{"formula": "Zn2SrAs2", "sg": "P-3m1", "case": "T/K = 300", "xc": "r²SCAN", "cubic forces at classical thermal displacements percent of harmonic": 23, "four phonon percent of heat carrying phonons scattering": 7, "tunnelling percent of conductivity": 2}
{"formula": "Ag4Ni3Sb2O10", "sg": "C2/m", "case": "at 600 K", "xc": "r²SCAN+U", "cubic forces at classical thermal displacements percent of harmonic": 22, "four phonon percent of heat carrying phonons scattering": 19, "tunnelling percent of conductivity": 8}
{"formula": "Sc5YN6", "sg": "C2/m", "case": "T/K = 600", "xc": "r²SCAN", "cubic forces at classical thermal displacements percent of harmonic": 15, "four phonon percent of heat carrying phonons scattering": 10}
{"formula": "InFeBa2O5", "sg": "Cmc2_1", "case": "T/K = 300", "xc": "r²SCAN+U", "cubic forces at classical thermal displacements percent of harmonic": 19, "four phonon percent of heat carrying phonons scattering": 10, "tunnelling percent of conductivity": 13}